Calculated properties

1. MnFe2Co9 (P4/mmm, no. 123), Ni incorporated on the Fe sublattice, 25% Ni: r2SCAN density of states within about 0.4 eV of the Fermi level 0.715 states/eV per atom, spin polarisation near the Fermi level -62.87 %, net spin moment of the cell 48.98 μB, largest spin moment on one atom 3.622 μB